First-principles data

When Rh(111) surface under thermal ALD of Rh with Rh(CH2CHCH2)(CO)2, HI and H2 supplied in turn (doses: 10 Pa for 2 s then 100 Pa for 10 s then 100 Pa for 10 s, with 5 s purges) is calculated with a mean-field microkinetic model on optB88-vdW//rev-vdW-DF2 (worse than guessing on published processes) (remark: this model missed its lab check; the model has no sink for the precursor's carbon, so any that stays limits growth; self-limited growth), the net GPC (Rh, 100 °C) is 0.94 atoms/nm² and the net GPC (Rh, 200 °C) is 4.2 atoms/nm².